SrRu2Si (space group Cmcm)
functional: r²SCAN
crystal density: 6.43 g/cm^3
decomposition energy ΔEd (compound minus competing phases): 82 meV/atom
cohesive energy of the solid: 5.17 eV atom⁻¹
D(EF): 0.32 per eV per atom

Te₂S₅ (space group P1̄, #2)
functional: r²SCAN+rVV10
crystal density: 3.44 g/cm^3
decomposition energy ΔEd (compound minus competing phases): 85 meV/atom
cohesive energy of the solid: 2.83 eV atom⁻¹

hafnium nickel boride HfNi₃B₂ (space group P6/mmm, #191)
functional: r²SCAN
crystal density: 10.08 g/cm^3
decomposition energy ΔEd (compound minus competing phases): 150 meV/atom
cohesive energy of the solid: 5.92 eV atom⁻¹
D(EF): 0.60 per eV per atom

AgTiNbO5 (space group P-1)
functional: r²SCAN+rVV10
crystal density: 5.49 g/cm^3
decomposition energy ΔEd (compound minus competing phases): 7 meV/atom
cohesive energy of the solid: 6.22 eV atom⁻¹

zirconium niobium oxide ZrNb₂O₅ (space group P1̄, #2)
functional: r²SCAN
crystal density: 5.88 g/cm^3
decomposition energy ΔEd (compound minus competing phases): 125 meV/atom
cohesive energy of the solid: 6.99 eV atom⁻¹

cobalt thorium chloride CoThCl₆ (space group P3̄1c, #163)
functional: r²SCAN+U+rVV10
crystal density: 3.81 g/cm^3
decomposition energy ΔEd (compound minus competing phases): 84 meV/atom

gallium carbide GaC₃ (space group R3̄m, #166)
functional: r²SCAN
crystal density: 4.84 g/cm^3
cohesive energy of the solid: 6.10 eV atom⁻¹
D(EF): 0.008 per eV per atom

intermetallic V₆InGa (space group P4/mmm, #123)
functional: r²SCAN
crystal density: 6.84 g/cm^3
decomposition energy ΔEd (compound minus competing phases): 20 meV/atom
cohesive energy of the solid: 4.30 eV atom⁻¹

niobium molybdenum manganese phosphide NbMoMn₃P₅ (space group P6₃mc, #186)
functional: r²SCAN+rVV10
crystal density: 5.96 g/cm^3
decomposition energy ΔEd (compound minus competing phases): 22 meV/atom
cohesive energy of the solid: 4.80 eV atom⁻¹
D(EF): 0.49 per eV per atom

NiSnTe3 (space group C2/m)
functional: r²SCAN+rVV10
crystal density: 6.94 g/cm^3
decomposition energy ΔEd (compound minus competing phases): 21 meV/atom
cohesive energy of the solid: 3.42 eV atom⁻¹
D(EF): 0.40 per eV per atom

zinc gallium nitride Zn₃GaN₃ (space group P2/m, #10)
functional: r²SCAN
crystal density: 6.29 g/cm^3
decomposition energy ΔEd (compound minus competing phases): 39 meV/atom
cohesive energy of the solid: 3.26 eV atom⁻¹

B₄CN₄ (space group P3̄m1, #164)
functional: r²SCAN+rVV10
crystal density: 2.33 g/cm^3
decomposition energy ΔEd (compound minus competing phases): 2 meV/atom
cohesive energy of the solid: 7.02 eV atom⁻¹
D(EF): 0.00 per eV per atom

calcium molybdenum oxide Ca₃MoO₅ (space group C2/c, #15)
functional: r²SCAN
crystal density: 4.22 g/cm^3
decomposition energy ΔEd (compound minus competing phases): 106 meV/atom
cohesive energy of the solid: 5.70 eV atom⁻¹

ZnScInSe4 (space group P21/c)
functional: r²SCAN+rVV10
crystal density: 4.97 g/cm^3
decomposition energy ΔEd (compound minus competing phases): 16 meV/atom
cohesive energy of the solid: 3.94 eV atom⁻¹

yttrium cobalt vanadium nitride Y₂CoVN₄ (space group Pc, #7)
functional: r²SCAN
crystal density: 5.44 g/cm^3
decomposition energy ΔEd (compound minus competing phases): 196 meV/atom
cohesive energy of the solid: 5.73 eV atom⁻¹

Ta₃O₄N (space group P1̄, #2)
functional: r²SCAN
crystal density: 10.90 g/cm^3
decomposition energy ΔEd (compound minus competing phases): 82 meV/atom
cohesive energy of the solid: 7.44 eV atom⁻¹
D(EF): 0.01 per eV per atom